[r²SCAN+rVV10] rhombohedral Ra₃Nb₂O₈ [No. 166]: mass per unit volume = 6.98 g cm⁻³, decomposition energy ΔE_d (compound minus competing phases) = 19 meV atom⁻¹, cohesive energy = 6.32 eV atom⁻¹
[r2SCAN] monoclinic CoNi₃Ge₃Sb [No. 6]: mass per unit volume = 8.35 g cm⁻³, decomposition energy ΔE_d (compound minus competing phases) = 51 meV atom⁻¹, cohesive energy = 4.28 eV atom⁻¹, N(E_F) = 0.37 per eV per atom
[r2SCAN] LaMg2Ag [R-3m]: mass per unit volume = 4.96 g cm⁻³, decomposition energy ΔE_d (compound minus competing phases) = 48 meV atom⁻¹, cohesive energy = 2.75 eV atom⁻¹, N(E_F) = 0.80 per eV per atom
[rev-vdW-DF2] cubic LiRuGa₂ [No. 225]: mass per unit volume = 7.47 g cm⁻³, decomposition energy ΔE_d (compound minus competing phases) = 37 meV atom⁻¹, N(E_F) = 0.41 per eV per atom
[r2SCAN] monoclinic ThMn₄As₄ [No. 10]: mass per unit volume = 5.87 g cm⁻³, cohesive energy = 4.02 eV atom⁻¹
[r²SCAN+U+rVV10] Ni2MnIn3Cl9 [Cmmm]: mass per unit volume = 4.03 g cm⁻³
[PBE] rhombohedral BeWN₂ [No. 160]: mass per unit volume = 10.20 g cm⁻³, cohesive energy = 6.44 eV atom⁻¹
[r²SCAN+U] rhombohedral CoPtF₆ [No. 148]: mass per unit volume = 6.20 g cm⁻³, decomposition energy ΔE_d (compound minus competing phases) = -88 meV atom⁻¹ [experiment: density 6.09 g/cm³ (LiSbF6 type, powder)]